Calculated properties

| Formula | Space group | System | Method | Average outward movement of the atoms coordinating the defect site [Å] | max. displacement of host atoms [Å] |
|---|---|---|---|---|---|
| cubic TaWCr2 | Fm-3m, no. 225 | neutral V_{Ta}, 32 atoms per supercell | r²SCAN | -0.053 | 0.053 |